Relaxed structures from a DFT study of these cases:
- an O vacancy with added H and F near the interface of SiO2 on Si0.75Ge0.25(001) strained to Si
- an O vacancy near the interface of SiO2 on Si0.75Ge0.25(001) strained to Si

They can include metastable forms and reference structures, such as a clean host or a free molecule. Learned potentials proposed many of the starting structures, and made any amorphous part.

A periodic cell (FGe20H7O68Si113, charge +1, net moment 1 μB), relaxed in r2SCAN:
209
Lattice="10.8886 0 0 0 10.8886 0 0.5327 0.1803 30.2467" pbc="T T T"
O 2.832 8.184 0.147
O 8.345 2.699 0.241
Si 4.412 4.109 0.634
Si 1.673 7.091 0.589
Si 3.951 9.308 0.622
Si 1.294 1.268 0.705
Si 9.152 9.093 0.739
Si 7.264 1.558 0.752
Si 9.462 3.768 0.825
Si 7.467 7.365 0.751
Si 2.826 5.407 1.845
Si 5.597 8.191 1.934
Si 2.841 0.027 1.962
Si 5.696 2.76 2.043
Si 8.339 5.513 1.955
Si 0.109 8.193 1.956
Si 8.303 10.839 2.085
Si 0.066 2.6 2.172
Si 4.231 1.39 3.314
Si 1.519 4.06 3.314
Si 4.223 6.763 3.253
Si 1.487 9.539 3.335
Si 7.019 4.138 3.385
Si 9.717 6.793 3.365
Si 6.868 9.538 3.399
Si 9.631 1.264 3.508
Si 2.889 8.158 4.644
Si 2.894 2.745 4.701
Ge 5.555 5.431 4.734
Si 8.315 8.174 4.699
Si 8.329 2.742 4.767
Ge 0.155 5.399 4.75
Ge 0.141 10.806 4.832
Ge 5.523 10.897 4.777
Ge 1.539 1.379 6.141
Si 4.215 4.059 6.145
Ge 1.556 6.817 6.119
Ge 6.966 6.825 6.135
Si 4.173 9.485 6.13
Ge 6.948 1.394 6.16
Si 9.681 4.044 6.168
Si 9.628 9.46 6.181
Si 0.146 2.71 7.547
Si 5.568 2.734 7.541
Si 2.892 5.427 7.524
Si 8.324 5.414 7.511
Si 0.136 8.135 7.52
Si 5.564 8.178 7.517
Si 2.862 10.854 7.523
Si 8.308 10.872 7.531
Si 4.208 1.352 8.865
Si 9.654 1.353 8.902
Si 1.545 4.046 8.881
Si 6.968 4.066 8.886
Si 4.221 6.812 8.894
Si 9.679 6.769 8.873
Si 1.495 9.495 8.879
Si 6.939 9.519 8.884
Si 8.325 8.149 10.203
Si 2.902 2.706 10.262
Si 8.32 2.733 10.279
Ge 5.586 5.418 10.272
Ge 11.045 5.384 10.26
Si 2.868 8.177 10.265
Ge 11.006 10.841 10.281
Ge 5.542 10.879 10.273
Si 9.62 9.453 11.642
Ge 1.547 1.337 11.672
Ge 6.913 1.4 11.689
Si 4.234 4.045 11.676
Si 9.698 4.04 11.681
Ge 1.537 6.781 11.682
Ge 6.996 6.818 11.66
Si 4.177 9.529 11.686
Si 11.057 2.681 13.047
Si 8.387 5.444 13.035
Si 10.965 8.099 13.023
Si 5.576 8.191 12.994
Si 8.241 10.805 12.973
Si 5.55 2.766 13.144
Si 2.933 5.399 13.066
Si 2.848 10.851 13.133
Si 9.65 1.222 14.254
Si 1.549 4.05 14.407
Si 7.072 4.108 14.409
Si 4.323 6.806 14.387
Si 1.45 9.373 14.389
Si 6.888 9.512 14.405
Si 4.172 1.388 14.515
Si 9.649 6.807 14.496
Si 8.423 2.647 15.64
Si 2.876 8.055 15.739
Si 10.928 10.723 15.664
Ge 11.07 5.395 15.817
Ge 5.972 5.731 15.812
Si 8.306 8.269 15.81
Ge 5.55 10.891 15.85
Si 2.998 2.918 15.914
O 1.09 0.931 16.302
Si 4.306 4.564 16.799
Si 7.222 1.228 17.024
Si 10.07 3.61 17
Si 3.949 9.608 17.09
Si 1.628 6.678 17.179
Si 9.346 9.851 17.174
Si 0.829 2.026 17.469
O 2.351 2.644 17.464
Ge 6.949 7.256 17.503
O 8.289 0.142 17.618
H 2.978 10.525 17.746
O 0.805 7.677 18.155
O 6.639 2.128 18.28
H 9.599 3.981 18.348
F 2.401 5.759 18.275
O 4.82 4.066 18.48
Si 5.322 8.605 18.627
O 9.642 9.13 18.627
O 0.342 1.205 18.776
Si 6.327 3.441 19.115
H 4.066 3.909 19.086
O 7.467 4.559 19.065
O 9.57 6.481 19.197
Si 10.469 7.848 19.181
Si 7.986 6.104 19.377
O 5.934 9.89 19.466
O 4.758 7.559 19.772
Si 10.944 1.267 20.365
O 5.875 3.11 20.595
O 9.353 1.232 20.729
O 11.037 8.197 20.651
O 0.718 2.647 20.857
O 4.639 0.816 21.026
O 7.733 6.317 20.971
Si 5.651 10.44 20.969
O 0.72 10.822 21.01
O 3.32 3.079 21.061
Si 4.568 7.702 21.387
Si 4.717 2.367 21.465
O 1.616 5.003 21.62
Si 10.942 9.481 21.641
O 7.048 10.963 21.559
Si 1.845 3.391 21.732
O 3.041 7.309 21.733
O 4.957 9.227 21.795
Si 8.607 0.305 21.851
O 9.36 9.762 21.881
O 5.521 6.689 22.195
Si 7.013 6.121 22.423
Si 2.337 6.109 22.564
O 6.977 4.556 22.861
O 5.16 2.589 22.993
O 0.798 9.179 23.027
O 1.726 2.776 23.21
O 8.74 1.02 23.282
O 3.483 5.279 23.345
O 7.707 6.973 23.603
O 1.329 6.706 23.662
Si 6.188 3.528 23.848
H 2.096 3.218 23.984
Si 0.661 8.076 24.201
O 10.01 7.767 24.478
Si 8.076 1.218 24.738
O 7.168 2.56 24.678
O 5.339 4.403 24.904
Si 3.907 5.142 24.895
Si 8.583 7.229 24.947
O 7.182 10.796 25.119
O 2.739 4.196 25.514
O 1.359 8.613 25.532
O 4.009 6.592 25.576
O 8.734 5.822 25.746
O 9.295 1.45 25.767
O 7.951 8.373 25.907
O 5.432 8.832 25.938
Si 6.874 9.564 26.144
H 2.816 10.611 26.069
O 0.747 2.69 26.369
Si 4.533 7.68 26.663
Si 2.142 9.457 26.671
Si 2.022 3.571 26.828
Si 10.148 2.246 26.881
O 9.357 3.625 27.221
Si 8.968 5.203 27.229
O 3.251 8.433 27.303
O 3.107 2.633 27.564
O 5.274 4.169 27.647
O 6.921 10.206 27.633
O 1.615 4.804 27.778
O 5.395 6.849 27.763
O 1.087 9.982 27.779
O 10.174 6.048 27.935
O 5.362 1.46 27.967
O 7.593 5.373 28.048
O 10.348 1.207 28.112
Si 4.557 2.833 28.247
Si 6.012 5.457 28.329
Si 6.152 0.248 28.713
Si 0.583 5.542 28.777
Si 11.015 10.78 28.806
O 9.909 9.751 29.405
O 1.395 6.737 29.5
O 5.112 10.2 29.529
H 7.716 7.315 29.562
O 7.227 0.949 29.688
O 4.412 3.127 29.835
O 10.934 4.453 29.836
O 5.765 5.371 29.935
H 2.349 2.385 29.956
O 0.95 0.34 30.118

A periodic cell (FGe20H7O68Si113, charge +2), relaxed in r2SCAN:
209
Lattice="10.8886 0 0 0 10.8886 0 0.5327 0.1803 30.2467" pbc="T T T"
O 8.331 2.708 0.242
O 2.818 8.192 0.151
Si 4.398 4.112 0.638
Si 1.659 7.097 0.587
Si 3.937 9.315 0.624
Si 1.282 1.271 0.704
Si 9.138 9.099 0.739
Si 7.251 1.567 0.752
Si 9.451 3.775 0.822
Si 7.452 7.372 0.751
Si 2.812 5.414 1.845
Si 5.583 8.198 1.935
Si 2.829 0.035 1.964
Si 5.684 2.766 2.047
Si 8.326 5.52 1.954
Si 0.095 8.2 1.954
Si 8.29 10.847 2.086
Si 0.052 2.605 2.17
Si 4.217 1.4 3.317
Si 1.503 4.068 3.312
Si 4.206 6.772 3.253
Si 1.471 9.549 3.332
Si 7.004 4.148 3.386
Si 9.702 6.803 3.364
Si 6.853 9.547 3.398
Si 9.615 1.274 3.507
Si 2.872 8.169 4.642
Si 2.879 2.757 4.701
Ge 0.14 5.408 4.748
Ge 5.537 5.441 4.734
Si 8.3 8.184 4.697
Si 8.314 2.753 4.767
Ge 0.125 10.816 4.83
Ge 5.509 10.906 4.778
Ge 1.521 1.391 6.138
Si 4.194 4.072 6.148
Ge 1.537 6.83 6.115
Ge 6.947 6.837 6.133
Si 4.156 9.497 6.128
Ge 6.933 1.405 6.16
Si 9.664 4.057 6.167
Si 9.612 9.473 6.18
Si 5.551 2.746 7.539
Si 11.017 2.723 7.545
Si 2.869 5.444 7.527
Si 8.305 5.427 7.508
Si 11.007 8.148 7.518
Si 5.546 8.191 7.515
Si 2.846 10.868 7.519
Si 8.293 10.884 7.532
Si 4.19 1.367 8.863
Si 9.637 1.368 8.902
Si 1.516 4.066 8.882
Si 6.95 4.078 8.883
Si 4.204 6.829 8.894
Si 9.654 6.787 8.87
Si 1.48 9.509 8.874
Si 6.92 9.531 8.883
Si 8.3 8.16 10.205
Si 2.887 2.733 10.251
Si 8.299 2.745 10.278
Ge 5.57 5.433 10.27
Ge 11.005 5.399 10.263
Si 2.853 8.197 10.264
Ge 5.525 10.894 10.271
Ge 10.993 10.854 10.277
Si 9.596 9.473 11.632
Ge 1.537 1.364 11.654
Ge 6.893 1.414 11.691
Si 4.219 4.064 11.675
Si 9.654 4.061 11.694
Ge 1.513 6.796 11.664
Ge 6.974 6.824 11.673
Si 4.168 9.545 11.689
Si 11.036 2.7 13.023
Si 10.941 8.113 13
Si 5.565 8.205 13.007
Si 8.225 10.822 12.973
Si 5.532 2.786 13.15
Si 2.91 5.422 13.053
Si 8.329 5.437 13.079
Si 2.856 10.902 13.117
Si 9.625 1.271 14.234
Si 1.418 9.444 14.314
Si 1.541 4.054 14.381
Si 4.276 6.831 14.391
Si 6.883 9.523 14.413
Si 4.191 1.407 14.54
Si 6.994 4.115 14.489
Si 9.625 6.824 14.477
Si 10.929 10.786 15.604
Si 8.399 2.641 15.674
Si 2.855 8.19 15.677
Ge 11.025 5.369 15.78
Si 8.296 8.265 15.807
Si 2.961 2.918 15.921
Ge 5.87 5.765 15.903
Ge 5.574 10.903 15.881
O 1.096 0.969 16.288
Si 4.251 4.533 16.94
Si 10.047 3.612 17.024
Si 1.632 6.714 16.991
Si 7.296 1.156 17.087
Si 3.951 9.643 17.114
Si 9.438 9.805 17.117
Si 0.803 2.029 17.482
O 2.312 2.689 17.486
Ge 6.961 7.28 17.539
F 3.016 5.582 17.645
O 8.363 10.939 17.672
H 2.989 10.566 17.777
O 6.712 2.084 18.326
H 9.605 4.005 18.373
O 1.099 7.229 18.42
O 10.002 8.995 18.433
O 4.808 3.972 18.536
Si 5.321 8.619 18.645
O 11.214 1.182 18.768
O 7.464 4.566 19.055
Si 6.386 3.398 19.154
H 4.094 3.714 19.176
O 9.599 6.443 19.192
Si 10.63 7.708 19.196
Si 8.009 6.102 19.397
O 5.922 9.909 19.474
O 4.739 7.568 19.769
Si 10.97 1.251 20.371
O 5.943 3.069 20.629
O 11.076 8.159 20.671
O 9.385 1.244 20.756
O 0.786 2.626 20.822
O 3.384 3.105 20.987
O 7.768 6.303 20.987
Si 5.662 10.44 20.993
O 0.741 10.793 20.991
O 4.643 0.81 21.059
Si 4.574 7.695 21.395
Si 4.746 2.362 21.485
O 7.067 10.971 21.55
O 1.652 4.993 21.604
Si 10.956 9.461 21.64
Si 1.906 3.385 21.696
O 3.047 7.31 21.743
O 4.984 9.213 21.806
O 9.368 9.746 21.832
Si 8.627 0.298 21.86
O 5.532 6.663 22.163
Si 7.024 6.113 22.436
Si 2.345 6.106 22.574
O 6.988 4.55 22.868
O 5.145 2.608 23.013
O 0.789 9.177 23.037
O 1.845 2.733 23.159
O 8.76 0.981 23.3
O 3.491 5.283 23.357
O 1.311 6.696 23.646
O 7.693 6.98 23.613
Si 6.195 3.531 23.866
H 2.164 3.181 23.953
Si 0.651 8.065 24.208
O 9.998 7.761 24.474
O 7.175 2.546 24.668
Si 8.078 1.201 24.751
O 5.35 4.414 24.916
Si 3.909 5.139 24.912
Si 8.574 7.228 24.96
O 7.172 10.789 25.122
O 2.742 4.18 25.509
O 1.355 8.589 25.537
O 3.996 6.589 25.591
O 8.722 5.818 25.749
O 9.29 1.439 25.782
O 7.947 8.373 25.919
O 5.425 8.826 25.941
H 2.794 10.604 26.057
Si 6.864 9.56 26.154
O 0.737 2.69 26.362
Si 4.524 7.681 26.676
Si 2.129 9.452 26.673
Si 2.011 3.57 26.827
Si 10.143 2.247 26.89
O 9.349 3.624 27.224
Si 8.956 5.201 27.235
O 3.243 8.439 27.311
O 3.089 2.634 27.575
O 6.908 10.21 27.638
O 5.253 4.175 27.654
O 1.598 4.81 27.764
O 5.387 6.853 27.774
O 1.071 9.98 27.775
O 10.159 6.051 27.939
O 5.349 1.466 27.969
O 10.349 1.215 28.125
O 7.579 5.368 28.052
Si 4.541 2.836 28.254
Si 6 5.458 28.337
Si 6.139 0.255 28.716
Si 0.573 5.545 28.773
Si 11.009 10.78 28.809
O 9.897 9.757 29.408
O 1.387 6.739 29.497
O 5.098 10.208 29.533
H 7.699 7.321 29.563
O 7.213 0.955 29.691
O 4.399 3.128 29.843
O 10.928 4.457 29.836
O 5.755 5.372 29.943
H 2.331 2.392 29.955
O 0.95 0.331 30.121

A periodic cell (FGe20H7O68Si113), relaxed in r2SCAN:
209
Lattice="10.8886 0 0 0 10.8886 0 0.5327 0.1803 30.2467" pbc="T T T"
O 2.829 8.192 0.139
O 8.343 2.705 0.238
Si 4.419 4.112 0.635
Si 1.671 7.097 0.585
Si 3.95 9.315 0.618
Si 1.296 1.283 0.708
Si 9.157 9.103 0.739
Si 7.263 1.563 0.754
Si 9.458 3.776 0.823
Si 7.469 7.375 0.752
Si 2.827 5.413 1.84
Si 5.595 8.2 1.933
Si 2.84 0.034 1.962
Si 5.698 2.765 2.049
Si 8.339 5.521 1.958
Si 0.111 8.2 1.957
Si 8.304 10.847 2.087
Si 0.061 2.61 2.172
Si 4.229 1.399 3.318
Si 1.517 4.069 3.314
Si 4.22 6.772 3.253
Si 1.485 9.548 3.338
Si 7.017 4.147 3.391
Si 9.716 6.803 3.369
Si 6.866 9.548 3.4
Si 9.627 1.275 3.512
Si 2.886 8.166 4.649
Si 2.89 2.756 4.705
Ge 5.55 5.442 4.739
Si 8.311 8.184 4.704
Si 8.326 2.752 4.775
Ge 0.156 5.408 4.755
Ge 0.138 10.817 4.835
Ge 5.522 10.906 4.783
Ge 1.535 1.391 6.146
Ge 1.553 6.827 6.128
Ge 6.96 6.837 6.141
Si 4.17 9.495 6.136
Ge 6.944 1.405 6.17
Si 4.206 4.072 6.153
Si 9.678 4.054 6.174
Si 9.623 9.473 6.188
Si 5.561 2.747 7.547
Si 2.887 5.44 7.541
Si 8.319 5.425 7.516
Si 11.018 8.146 7.527
Si 5.559 8.19 7.526
Si 2.858 10.865 7.527
Si 8.304 10.882 7.545
Si 0.142 2.722 7.555
Si 4.2 1.367 8.871
Si 9.652 1.367 8.914
Si 1.532 4.06 8.897
Si 6.962 4.08 8.892
Si 4.221 6.828 8.912
Si 9.669 6.781 8.881
Si 1.491 9.506 8.884
Si 6.929 9.529 8.898
Si 8.313 8.155 10.218
Si 2.896 2.719 10.273
Si 8.313 2.749 10.286
Ge 5.59 5.432 10.29
Ge 11.025 5.399 10.277
Si 2.861 8.195 10.279
Ge 11.005 10.849 10.29
Ge 5.53 10.895 10.282
Si 9.615 9.46 11.647
Ge 1.545 1.344 11.683
Ge 6.905 1.417 11.692
Si 4.229 4.06 11.686
Si 9.671 4.061 11.706
Ge 1.527 6.793 11.688
Ge 6.996 6.825 11.697
Si 4.164 9.556 11.707
Si 11.046 2.695 13.036
Si 10.961 8.114 13.034
Si 5.559 8.206 13.003
Si 8.234 10.818 12.968
Si 2.924 5.415 13.07
Si 8.374 5.451 13.107
Si 5.551 2.781 13.152
Si 2.842 10.877 13.174
Si 9.635 1.248 14.242
Si 1.542 4.044 14.392
Si 4.281 6.853 14.396
Si 1.444 9.373 14.411
Si 6.883 9.525 14.4
Si 4.179 1.435 14.549
Si 7.021 4.123 14.476
Si 9.689 6.813 14.541
Si 10.909 10.742 15.639
Si 8.418 2.651 15.656
Ge 11.154 5.412 15.85
Si 2.776 7.992 15.797
Si 8.301 8.28 15.799
Si 3.044 3.023 15.925
Ge 5.838 5.704 15.86
Ge 5.545 10.89 15.856
O 1.087 0.921 16.288
Si 3.974 4.899 16.926
Si 7.221 1.221 17.038
Si 10.091 3.621 16.977
Si 3.915 9.584 17.051
Si 9.354 9.855 17.155
Si 0.853 2.034 17.441
O 2.38 2.625 17.44
Si 1.871 6.353 17.371
Ge 6.931 7.256 17.459
O 8.286 0.13 17.66
H 2.985 10.518 17.744
O 6.558 2.176 18.22
O 0.977 7.535 18.175
H 9.614 3.966 18.333
O 4.72 4.165 18.515
O 9.796 9.088 18.541
Si 5.311 8.605 18.585
F 1.907 5.376 18.727
O 0.371 1.232 18.767
Si 6.239 3.499 19.049
O 7.416 4.585 19.017
O 9.589 6.464 19.12
Si 10.586 7.772 19.102
H 4.003 3.978 19.156
Si 8 6.115 19.314
O 5.921 9.884 19.445
O 4.742 7.556 19.736
Si 10.945 1.241 20.345
O 5.848 3.125 20.547
O 11.054 8.139 20.617
O 9.349 1.193 20.699
O 0.696 2.602 20.916
O 7.771 6.32 20.926
Si 5.64 10.429 20.945
O 4.641 0.815 21.017
O 0.71 10.778 20.964
O 3.303 3.069 21.071
Si 4.568 7.688 21.348
Si 4.718 2.371 21.433
O 7.041 10.933 21.55
Si 10.935 9.43 21.58
O 1.586 4.965 21.695
O 3.051 7.266 21.714
Si 8.608 0.258 21.813
Si 1.835 3.355 21.76
O 4.934 9.217 21.768
O 9.35 9.71 21.826
O 5.549 6.694 22.154
Si 7.044 6.129 22.369
Si 2.35 6.088 22.574
O 7.001 4.568 22.828
O 5.184 2.595 22.959
O 0.779 9.153 22.984
O 1.762 2.726 23.241
O 8.764 0.955 23.256
O 3.517 5.269 23.344
O 7.738 6.976 23.564
O 1.381 6.712 23.694
Si 6.217 3.53 23.804
H 2.141 3.186 23.998
Si 0.678 8.082 24.183
O 10.039 7.746 24.498
O 7.209 2.557 24.62
Si 8.101 1.207 24.7
O 5.377 4.386 24.889
Si 3.946 5.13 24.887
Si 8.592 7.226 24.92
O 7.19 10.807 25.121
O 2.777 4.196 25.525
O 1.375 8.672 25.496
O 4.051 6.58 25.572
O 9.321 1.452 25.73
O 8.717 5.82 25.732
O 7.954 8.374 25.878
O 5.438 8.841 25.942
Si 6.885 9.568 26.134
H 2.854 10.631 26.107
O 0.763 2.7 26.364
Si 4.547 7.677 26.658
Si 2.157 9.468 26.665
Si 2.039 3.576 26.828
Si 10.16 2.247 26.855
O 9.361 3.622 27.197
Si 8.97 5.2 27.21
O 3.25 8.417 27.285
O 3.113 2.631 27.575
O 5.278 4.175 27.645
O 6.933 10.203 27.63
O 1.626 4.805 27.78
O 5.409 6.856 27.766
O 1.097 9.978 27.777
O 10.182 6.043 27.911
O 5.375 1.463 27.96
O 7.602 5.366 28.046
O 10.351 1.203 28.085
Si 4.569 2.834 28.246
Si 6.022 5.46 28.328
Si 6.161 0.248 28.708
Si 0.583 5.544 28.769
Si 11.024 10.787 28.795
O 9.919 9.763 29.405
O 1.389 6.742 29.496
O 5.113 10.204 29.521
H 7.721 7.323 29.563
O 7.231 0.949 29.688
O 4.431 3.126 29.834
O 10.924 4.46 29.827
O 5.774 5.373 29.933
H 2.359 2.413 29.974
O 0.96 0.366 30.098

A periodic cell (FGe20H7O68Si113, charge +1, net moment 1 μB), relaxed in r2SCAN:
209
Lattice="10.8886 0 0 0 10.8886 0 0.5327 0.1803 30.2467" pbc="T T T"
O 2.832 8.192 0.147
O 8.351 2.701 0.242
Si 4.417 4.11 0.61
Si 1.673 7.097 0.572
Si 3.955 9.315 0.607
Si 1.291 1.27 0.683
Si 7.268 1.558 0.738
Si 7.464 7.366 0.733
Si 9.153 9.093 0.717
Si 9.466 3.774 0.817
Si 2.832 5.411 1.834
Si 2.842 0.036 1.95
Si 8.334 5.518 1.949
Si 0.107 8.199 1.949
Si 5.599 8.196 1.925
Si 5.696 2.763 2.034
Si 8.311 10.84 2.079
Si 0.075 2.606 2.163
Si 4.221 6.772 3.236
Si 4.232 1.397 3.3
Si 1.522 4.069 3.301
Si 1.487 9.549 3.315
Si 7.015 4.143 3.371
Si 9.715 6.799 3.351
Si 6.871 9.543 3.386
Si 9.635 1.274 3.491
Si 2.888 8.168 4.64
Si 2.895 2.753 4.697
Ge 0.156 5.407 4.743
Ge 5.554 5.444 4.728
Si 8.315 8.179 4.698
Si 8.329 2.751 4.765
Ge 0.144 10.814 4.825
Ge 5.525 10.906 4.771
Ge 1.539 1.387 6.131
Si 4.213 4.072 6.132
Ge 1.55 6.83 6.105
Ge 6.964 6.83 6.128
Si 4.175 9.496 6.119
Ge 6.949 1.401 6.152
Si 9.682 4.054 6.158
Si 9.632 9.469 6.168
Si 0.145 2.719 7.547
Si 5.569 2.751 7.539
Si 2.886 5.443 7.519
Si 8.325 5.422 7.514
Si 0.137 8.147 7.524
Si 5.562 8.188 7.517
Si 2.866 10.865 7.524
Si 8.313 10.878 7.529
Si 4.209 1.372 8.857
Si 9.657 1.357 8.896
Si 1.537 4.067 8.869
Si 6.97 4.074 8.885
Si 4.214 6.824 8.885
Si 9.672 6.785 8.869
Si 1.499 9.507 8.876
Si 6.942 9.527 8.875
Si 8.316 8.157 10.217
Si 2.903 2.738 10.256
Si 8.319 2.727 10.284
Ge 5.58 5.432 10.27
Ge 11.031 5.398 10.265
Si 2.871 8.192 10.275
Ge 5.555 10.9 10.263
Ge 11.012 10.852 10.291
Si 9.618 9.465 11.645
Ge 1.551 1.377 11.655
Ge 6.916 1.401 11.703
Si 9.681 4.045 11.679
Si 4.244 4.056 11.68
Ge 1.532 6.788 11.67
Ge 6.971 6.828 11.668
Si 4.197 9.558 11.672
Si 8.327 5.41 13.035
Si 10.96 8.1 13.02
Si 5.58 8.23 13.016
Si 8.246 10.81 13.003
Si 11.057 2.704 13.052
Si 2.938 5.421 13.058
Si 2.891 10.919 13.1
Si 5.558 2.771 13.164
Si 9.636 1.269 14.267
Si 1.48 9.455 14.281
Si 1.592 4.044 14.395
Si 4.306 6.843 14.376
Si 9.614 6.756 14.436
Si 7.017 4.115 14.485
Si 6.908 9.516 14.459
Si 4.205 1.408 14.562
Si 10.947 10.733 15.602
Si 8.397 2.633 15.715
Ge 11.056 5.359 15.74
Si 2.88 8.173 15.661
Ge 5.838 5.729 15.834
Si 8.314 8.189 15.816
Si 3.036 2.964 15.948
Ge 5.603 10.918 15.933
O 1.097 0.91 16.293
H 11.007 8.149 16.439
Si 1.175 7.16 16.852
Si 10.092 3.612 16.996
Si 4.354 4.497 17.064
Si 3.982 9.6 17.11
Si 9.491 9.698 17.132
Si 7.357 1.128 17.189
O 2.332 2.644 17.45
Si 0.831 2.005 17.462
Ge 6.977 7.159 17.522
O 8.42 10.856 17.617
F 3.303 5.49 17.773
H 3.023 10.508 17.798
O 5.183 3.784 18.251
H 9.678 4.037 18.341
O 1.087 7.221 18.489
O 9.959 8.983 18.542
O 6.982 1.926 18.559
Si 5.361 8.543 18.629
O 0.344 1.183 18.766
Si 6.438 3.33 19.149
O 7.616 4.448 19.194
O 9.605 6.42 19.269
Si 10.632 7.686 19.274
Si 8.031 6.012 19.426
O 5.949 9.849 19.452
O 4.784 7.515 19.774
Si 10.95 1.232 20.359
O 5.879 3.113 20.628
O 9.36 1.178 20.717
O 11.067 8.135 20.76
O 0.7 2.614 20.864
O 4.672 0.798 21.009
O 7.721 6.338 20.993
Si 5.66 10.412 20.954
O 0.735 10.784 20.998
O 3.284 2.991 21.223
Si 4.568 7.674 21.381
Si 4.732 2.351 21.473
O 1.598 4.98 21.612
O 7.065 10.887 21.564
O 3.037 7.288 21.72
Si 10.967 9.466 21.681
Si 1.802 3.362 21.771
O 4.947 9.205 21.776
Si 8.613 0.275 21.851
O 9.388 9.745 21.93
O 5.506 6.675 22.226
Si 7.002 6.114 22.434
Si 2.327 6.087 22.539
O 6.993 4.553 22.884
O 5.212 2.531 23.011
O 0.825 9.204 23.081
O 8.725 1.03 23.267
O 1.536 2.826 23.269
O 3.47 5.258 23.336
O 7.688 6.975 23.62
O 1.336 6.697 23.653
Si 6.203 3.507 23.849
H 1.986 3.234 24.017
Si 0.67 8.057 24.208
O 10.015 7.748 24.467
Si 8.087 1.224 24.73
O 7.192 2.573 24.719
O 5.336 4.384 24.9
Si 3.913 5.135 24.873
Si 8.587 7.223 24.939
O 7.201 10.798 25.126
O 2.746 4.209 25.527
O 4.027 6.587 25.561
O 1.343 8.55 25.575
O 8.736 5.814 25.745
O 9.318 1.434 25.758
O 7.974 8.367 25.919
O 5.452 8.829 25.929
H 2.799 10.58 26.028
Si 6.896 9.558 26.133
O 0.761 2.688 26.376
Si 4.552 7.673 26.642
Si 2.149 9.429 26.663
Si 2.036 3.57 26.825
Si 10.161 2.239 26.867
O 9.37 3.614 27.225
Si 8.976 5.191 27.218
O 3.278 8.43 27.301
O 3.118 2.624 27.562
O 5.29 4.163 27.646
O 6.934 10.193 27.633
O 1.634 4.79 27.799
O 5.414 6.845 27.75
O 1.122 9.977 27.795
O 10.182 6.04 27.928
O 5.377 1.458 27.961
O 10.361 1.202 28.108
O 7.611 5.361 28.06
Si 4.569 2.829 28.233
Si 6.027 5.456 28.314
Si 6.165 0.243 28.696
Si 0.59 5.542 28.766
Si 11.027 10.775 28.792
O 9.915 9.744 29.39
O 1.395 6.746 29.49
H 7.71 7.316 29.546
O 5.119 10.206 29.524
O 7.236 0.942 29.683
O 4.416 3.122 29.827
O 10.943 4.47 29.846
H 2.341 2.379 29.924
O 5.769 5.375 29.925
O 0.935 0.333 30.129
